Simulation summary

crystal	space group	system	method	r2SCAN superconducting transition temperature at a doping of 0.05 holes per atom [K]	superconducting critical temperature Tc at a hole doping of 0.05 per atom (anisotropic theory, r2SCAN) [K]	r2SCAN λep at a hole doping of 0.05 h⁺/atom	logarithmic average phonon frequency ω_log at 0.05 holes per atom in r2SCAN [meV]
GeAs2Te4	C2/m	carriers: holes, per-atom: 0.05	r²SCAN	1.2	1.4	0.51	9.1
CdGe2Te2Br2	P-3m1	carriers: holes, per-atom: 0.05	r²SCAN	0.0	0.0	0.18	7.7
magnesium tin telluride MgSn4Te5	I4/m	carriers: holes, per-atom: 0.05	r²SCAN	0.6	0.7	0.44	8.8
lithium lead tin telluride Li2PbSnTe3	R-3m	carriers: holes, per-atom: 0.05	r²SCAN	12.6	12.6	1.87	6.8
CuSn2SbTe4	R3m	carriers: holes, per-atom: 0.05	r²SCAN	0.6	0.6	0.46	7.1